Calculated properties

RPBE at r2SCAN's lattice gives a phosphorus–silicon defect pair (PSi–SiHf) in hafnon (hafnium silicate) (charge +1, Cs symmetry) (remark: the structure may be metastable in r2SCAN) a mean distance from P to 4 O neighbours (for the defect's P) of 1.545 Å.
transition-state theory on r2SCAN+rVV10 gives a stepped Au(100) surface with a single Ru adatom at a close-packed step (remark: this method missed its lab check on barriers; the adatom is metastable, as it's lower once it enters or rearranges the surface) a rate per path of descending the step by a hop (25 °C) of 2.6e-10 s⁻¹, a rate per path of descending the step by a hop (100 °C) of 7.6e-06 s⁻¹, a rate per path of descending the step by a hop (250 °C) of 0.96 s⁻¹ and a rate per path of descending the step by a hop (400 °C) of 650 s⁻¹.
rev-vdW-DF2 predicts that the band of the symmetric N-C stretch of CH3 bonded to N (mixed with the rock of CH3 bonded to N; the higher in wavenumber of 2 such; 2 modes per cell) at the reacting site after the step N-H* + Hf(NMe2)4 → N-Hf(NMe2)3* + HNMe2 on a-Si$_3$N$_4$ with NH$_2$ and NH surface densities of 4.3 and 4.3 nm⁻² (1.2 nm² cell) (remark: such values missed their lab check in r2SCAN+rVV10; one small patch, and a learned potential made the glass; the product may have lower forms) has a harmonic wavenumber (intensity-weighted mean) of 947 cm-1.
HSE06-D3(BJ)//r2SCAN+rVV10 predicts that the reaction Ti(acnac)* + Hacnac(g) → Ti(acnac)2* + H* (on O) (acnac = 4-iminopent-2-en-2-olate) at a top Ti atom (originally bonded to 5 O) on uncovered (110) surface of TiO$_2$ in the rutile structure (1.15 nm² cell) (remark: not checked against measurements; a state may be metastable; crowded by its periodic images; sensitive to the slab's thickness) has a reaction energy of the ligand's uptake of -0.47 eV.
HSE06-D3(BJ)//r2SCAN+rVV10 gives the etch step (*N)(*O)2SiF + HF(g) → (*N)(*O)SiF2 + *OH (HF breaking the Si-O back bond) on amorphous Si$_2$N$_2$O terminated with 1.7 NH$_2$, 3.4 OH and 3.4 NH groups per nm² (at the Si that starts bonded to F at 1.59, O at 1.62, O at 1.62 and N at 1.70 Å, whose 1.62 Å bond breaks, 1.18 nm² cell) (remark: one patch of a glass that a learned potential made; one site of one small amorphous model; the surface is metastable, as it has a lower form) a theoretical gap of the thin slab with its surface states (before the step) of 5.27 eV, a highest occupied level of the slab (before the step, relative to vacuum) of -6.69 eV, a lowest unoccupied level of the slab (before the step, relative to vacuum) of -1.42 eV and a theoretical gap of the thin slab with its surface states (at the transition state) of 5.32 eV.
r2SCAN+rVV10 gives the reaction OH* + H2S → SH* + H2O (surface group's replacement) on bixbyite-structure In$_2$O$_3$(111) surface hydroxylated with 3.4 bridge-bonded OH per nm² (1.78 nm² cell) (remark: not checked against measurements; the product isn't quite the equation's) a reaction energy (from the separated reactants to the separated products) of -0.60 eV, a reaction energy (from the separated reactants to the adsorbed products, before desorption) of -1.07 eV and a desorption energy of the gaseous product of 0.47 eV.
HSE06 hybrid DFT predicts that a calcium–indium defect pair (CaGa–InGa) in GaN (gallium nitride) (charge +1, spin 1, about Cs symmetry, nucleus: Ca with 5 N at 2.19 to 2.90 Å, part of the defect, 2.26 Å from the atom with the most spin) (remark: the isotropic part lacks core polarization) has a principal ⁴³Ca hyperfine value (smallest in size) of -10.7 MHz, a principal ⁴³Ca hyperfine value (middle in size) of -16.9 MHz and a principal ⁴³Ca hyperfine value (largest in size) of -22.7 MHz.
r2SCAN + T-matrix and Boltzmann transport predicts that an iron interstitial defect (Fe$_{i}$) in cubic boron nitride (charge +1, 1 unpaired electron, no free-carrier scattering, 1e20 defects/cm³) (remark: this method missed its lab check on dopants that give free carriers; the defect's scattering is probably a little low; leaves out scattering by the defect's spin or reorientation; rough, as an atom is too loosely held to be harmonic) has a lattice thermal conductivity at 300 K (with only the defect's force-constant change, as if it had no mass) of 145 W/(m K).
r2SCAN meta-GGA gives an O atom (bonded to 4 In; 3.66 Å from the defect) at an O vacancy holding two H (charge +2; as one H on metal and a hydroxyl; the missing O was bonded to 1 In and 2 Zn; nearest metals Zn at 1.7 Å, In at 2.1 Å, Zn at 2.5 Å, In at 3.4 Å and In at 3.5 Å) in amorphous indium zinc oxide with an atomic In:Zn ratio of 2:1 (remark: not checked against measurements; a learned potential made the glass; without the cell's charged background, about 0.2 eV higher per unit of positive charge; with the core hole its sign may differ) an initial-state O 1s binding-energy shift (relative to its element's mean in the defect-free film) of 0.15 eV and an initial-state O 1s binding-energy shift (relative to the same atom without the defect) of 0.00 eV.
r2SCAN meta-GGA gives a fluorine–vacancy defect pair (FO–VGe) in alpha-quartz germanium dioxide (charge -3) a Bader charge of Ge (one atom 4.4 Å from the defect's centre) of 2.50 e, a Bader charge of Ge (one atom 4.5 Å from the defect's centre) of 2.49 e, a Bader charge of O (one atom 4.5 Å from the defect's centre) of -1.23 e, a Bader charge of O (one atom 4.6 Å from the defect's centre) of -1.24 e, a Bader charge of O (mean over 3 atoms 4.8 Å from the defect's centre) of -1.27 e and a Bader charge of O (one atom 5.0 Å from the defect's centre) of -1.28 e.
rev-vdW-DF2 gives solid Ru(GeCl3)2(CO)4 (molecular crystal, space group P21/c, 2 formula units per primitive cell) (remark: this method missed its lab check on differences between like compounds) a change in zero-point energy on sublimation of -3.3 kJ/mol.
DFT (PBEsol) gives a sulfur–vacancy defect pair (SN–VN) in WC-type tantalum nitride (in the lowest form on its migration path) (remark: not checked against measurements) a local moment on the solute of 0.0 μB and a change in the total moment from the defect of 0.0 μB.
HSE06 hybrid DFT predicts that zirconium-site yttrium (YZr) in monoclinic zirconia (P2$_1$/c, monoclinic) (remark: not checked against measurements) has a highest stable charge of 1 e and a lowest stable charge of -1 e.
r2SCAN+rVV10 gives the (100) surface of Si$_{0.5}$Ge$_{0.5}$, reconstructed p(2×2) with buckled dimers and initially bare, after adsorbing 6.5 HF per square nanometre (1.23 nm² cell) (remark: a rebuilt layer, which a real surface needn't reach; one random arrangement of the alloy) a mean Bader charge before the modification (surface Si bonded to 1 H of the added atoms) of 0.10 e, a mean Bader charge after the modification (surface Si bonded to 1 H of the added atoms) of 0.86 e and a mean length of the intact back bonds to Ge, Si after the modification (surface Si bonded to 1 H of the added atoms) of 2.377 Å.
harmonic transition-state theory on r2SCAN+rVV10//rev-vdW-DF2 predicts that the reaction Ru(EtCp)2* → Ru(cyclo[C(CH2CH3)CCHCHCH])(EtCp)* + H* on Ru(10-15) precovered with 11.8 H per nm² (1.69 nm² cell) (remark: the same calculation in rev-vdW-DF2 missed its lab check on clean surfaces' barriers; an adsorbate's ring lies on the surface, and has nearly left its metal; an adsorbed state may be short-lived; may be too fast, as any rise to the separated fragments isn't counted) has a log10 of the forward rate constant in s⁻¹ (200 °C) of 4.6, a log10 of the forward rate constant in s⁻¹ (300 °C) of 6.1 and a log10 of the forward rate constant in s⁻¹ (400 °C) of 7.3.
LAK on r2SCAN geometries predicts that an O atom (bonded to 4 Zn; 3.35 Å from the defect) at interstitial H (charge +1; as a hydroxyl; nearest metals Zn at 2.4 Å, Zn at 2.5 Å, In at 2.6 Å, In at 2.9 Å and Zn at 2.9 Å) in amorphous indium zinc oxide with an atomic In:Zn ratio of 1:3 (remark: such values missed their lab check; a learned potential made the glass; includes a lasting rearrangement of the glass) has a quadrupole coupling C_Q of ¹⁷O of 2.70 MHz.
r2SCAN+rVV10 gives cation–anion codoped Pca2₁ Hf$_{0.5}$Zr$_{0.5}$O$_2$ (Sc on 6.25% of cation sites, Cl on 3.12% of anion sites) (stress-free, one quasi-random Hf15Zr15Sc2O62Cl2 cell, single domain, axis 1 the long one and 3 along the polarization as counted from fluorite) (remark: not checked against measurements) a piezoelectric constant e33 of -1.69 C/m², a piezoelectric constant e31 of -1.72 C/m², a piezoelectric constant e32 of -1.72 C/m², a piezoelectric constant e15 of -0.30 C/m² and a piezoelectric constant e24 of 0.60 C/m².
r2SCAN+rVV10 predicts that O-deficient, C-doped monoclinic HfO$_2$ (P21/c), 1.56% of anion sites holding C and 1.56% of O sites empty for charge neutrality (stress-free, Hf32CO62 cell) has a mean static permittivity (at fixed strain) of 17.3, a lowest principal static permittivity (at fixed strain) of 14.7, a middle principal static permittivity (at fixed strain) of 18.0 and a highest principal static permittivity (at fixed strain) of 19.1.
r2SCAN on HSE06 geometries gives a beryllium–hafnium defect pair (BeAl–HfAl) in AlN (aluminum nitride) (charge -1, spin 1/2, about C1 symmetry, nucleus: Hf with 5 N at 2.00 to 2.74 Å, part of the defect and with the most spin) a net spin on the atom (in its Voronoi cell) of 0.374 electrons.
r2SCAN-D4/SMD//B3LYP-D4 predicts that the wet chemical oxidation of the Si-Si bond of SiH(SiH$_3$)$_2$-SiH$_3$ (Si cluster model) with aqueous H$_2$O$_2$ (4 further explicit waters, etchant at 1 mol/L, multistep oxidation) (remark: this method missed its lab check; the change with temperature is unreliable) has a log10 of the Eyring rate per bond in s⁻¹ (80 °C, 1 mol/L of etchant) of -2.4.
r2SCAN meta-GGA gives titanium-site iron (FeTi) in rhombohedral barium titanate (R3m, rhombohedral) a Bader charge of the Fe atom (defect charge +3) of 1.97 e, a Bader charge of the Fe atom (defect charge +2) of 1.94 e, a Bader charge of the Fe atom (defect charge +1) of 1.92 e, a Bader charge of the Fe atom (defect charge -1) of 1.84 e and a Bader charge of the Fe atom (defect charge -2) of 1.54 e.
HSE06 hybrid DFT predicts that H_i near the a-La$_2$O$_3$/a-HfO$_2$ interface (0.1 Å into the amorphous La2O3 from interface 1, bonded to 1 O at charge +1, bonded to 1 Hf + 2 La at charge -1) (remark: one site in one model; the H stays a proton, with its electrons on the stack's own atoms; this method missed its lab check) has an isotropic Hf-177 hyperfine coupling of the atom with the most spin (charge state 0) of -29.1 MHz.
r2SCAN meta-GGA gives an O atom (bonded to 2 In and 1 Ga; 3.28 Å from the defect) at an O vacancy (charge +2; the missing O was bonded to 2 In, 1 Ga and 1 Zn; nearest metals In at 2.5 Å, Zn at 2.5 Å, In at 2.6 Å, Ga at 3.1 Å and Ga at 3.1 Å) in amorphous multicomponent oxide with In, Ga and Zn cations in a mole ratio of 3:2:1 (remark: such values missed their lab check; a learned potential made the glass) a quadrupole coupling C_Q of ¹⁷O of 4.29 MHz and a field-gradient asymmetry η of 0.37.
DD-r2SCAN + one-dimensional multiphonon theory with HSE06 coupling predicts that scandium-site aluminum (AlSc) in cubic scandium oxide (on the Sc site with 6 O neighbours at a mean 2.12 Å, net spin 1 μB at charge +1 and 0 μB at charge 0, in a metastable form at charge +1) (remark: from an extrapolated curve; near or past the s-wave limit, so it only shows fast capture; such values missed their lab check badly, and real capture can be far faster) has a direct multiphonon capture cross-section at 300 K (hole capture at charge 0) of 1.8e-14 cm².
r2SCAN molecular dynamics predicts that one impact of a neutral 50 eV Ar atom on rearranged form of amorphous SiO2 with F (incident along the normal, aimed at a point 0.1 Å from the highest Si atom, on a line that passes 0.89 Å from F 0.8 Å above the top and 0.10 Å from Si 0.4 Å below the top, slab at 0 K, depths below the host's highest atom, negative above it) (remark: one trajectory, not a mean; a learned potential made the glass) has a gain in potential energy (at 25.6 fs) of 16.52 eV, a gain in potential energy (at 38.6 fs) of 15.71 eV, a gain in potential energy (at 51.2 fs) of 18.66 eV, a gain in potential energy (at 62.7 fs) of 19.92 eV, a gain in potential energy (at 74.7 fs) of 21.03 eV and a gain in potential energy (at 115.9 fs) of 26.67 eV.
r2SCAN meta-GGA predicts that polar orthorhombic (Pca2_1) HfO$_2$, Mg on 3.12% of cation sites, compensating O vacancies on 1.56% of O sites, uncompensated O vacancies on 1.56% of O sites (stress-free, one quasi-random Hf31MgO62 cell, single domain, axis 1 the long one and 3 along the polarization as counted from fluorite) (remark: not checked against measurements) has a piezoelectric constant d33 of -1.7 pm/V, a piezoelectric constant d31 of -3.2 pm/V, a piezoelectric constant d32 of -1.7 pm/V, a piezoelectric constant d15 of -3.2 pm/V, a piezoelectric constant d24 of 7.1 pm/V and a piezoelectric constant d33,f of a clamped film (along c) of -3.11 pm/V.
rev-vdW-DF2 predicts that the band of the O-H stretch of hydrogen-bonded OH bonded to two Hf (the 2nd highest in wavenumber of 3 such; one mode per cell) at the reacting site before the step O-H* + (O)2HfCl2* → (O)3HfCl* + HCl (earlier: HfCl4 binds at O-H and loses Cl as HCl, then the grafted group loses Cl as HCl to another O-H; one surface proton had also moved) on hydroxylated (001) face of monoclinic-phase HfO$_2$ with bridge-bonded OH at an areal density of 7.6 nm⁻² (1.1 nm² cell) (remark: not checked against measurements) has an infrared intensity (per cell, field normal to the surface) of 2.6 km/mol.
PBEsol (partly with r2SCAN force constants) + T-matrix gives indium-site gold (AuIn) in InAs (indium arsenide) (neutral, 2 unpaired electrons) (remark: not checked against measurements; leaves out scattering by the defect's spin or reorientation; from a small supercell, whose images affect the defect strongly; the host's gap nearly or wholly closes in this functional) a lowest resonant phonon-scattering frequency (sharp or broad, from the scattering phase shifts) of 1.1 THz.
binary-encounter-Bethe (BEB) theory on G0W0 levels//ωB97X-D3(BJ) gives gaseous Nb(O)HEt2 (name: diethylhydridooxoniobium) (remark: not checked against measurements) a peak total electron-impact ionization cross section of 19.6 Å² and an electron energy at the peak of the ionization cross section of 73 eV.
LAK on r2SCAN geometries predicts that a Zn atom (bonded to 3 O; to 4 O without the defect; 2.53 Å from the defect) at an O vacancy with one H 3.4 Å away (charge -1; as H on metal; the missing O was bonded to 2 In, 1 Ga and 1 Zn; the metals nearest to the vacant site are In at 1.5 Å, In at 1.8 Å, In at 2.6 Å, In at 2.8 Å and Ga at 3.4 Å) in amorphous multicomponent oxide with In, Ga and Zn cations in a mole ratio of 2:3:1 (remark: such values missed their lab check; a learned potential made the glass; metals trap two of the electrons, and in HSE06 such forms are almost never as stable as charge +1) has a quadrupole coupling C_Q of ⁶⁷Zn of 51.0 MHz.
G0W0@ωB97X-D3(BJ)//ωB97X-D3(BJ) predicts that gaseous Mn(CF3)(CO)5 (name: pentacarbonyl(trifluoromethyl)manganese) (remark: not checked against measurements) has a binding energy of occupied level 1 (counted from the highest, with levels of like energy grouped) of 9.1 eV, a binding energy of occupied level 2 (counted from the highest, with levels of like energy grouped) of 9.5 eV, a binding energy of occupied level 3 (counted from the highest, with levels of like energy grouped) of 10.5 eV, a binding energy of occupied level 4 (counted from the highest, with levels of like energy grouped) of 14.3 eV, a binding energy of occupied level 5 (counted from the highest, with levels of like energy grouped) of 14.5 eV and a binding energy of occupied level 6 (counted from the highest, with levels of like energy grouped) of 15.3 eV.
ωB97M-V/C-PCM//B3LYP-D4 gives the aqueous cleavage of the Si-C bond of SiF3-CH2Si(OH)3 (a cluster model of SiC or SiCO) by OH⁻ (3 further explicit waters, etchant at 1 mol/L, associative path) (remark: this method missed its lab check) a Gibbs energy of the reactant complex relative to the separated reactants (25 °C) of -16.7 kJ/mol, a Gibbs energy of the first transition state relative to the separated reactants (2 Si-O bonds form and H transfer, 25 °C) of 30.4 kJ/mol, a Gibbs energy of the intermediate relative to the separated reactants (adduct, 25 °C) of -26.6 kJ/mol, a Gibbs energy of the second transition state relative to the separated reactants (Si-C breaks and H transfer, 25 °C) of 71.0 kJ/mol and a Gibbs energy of the product complex relative to the separated reactants (25 °C) of -171.5 kJ/mol.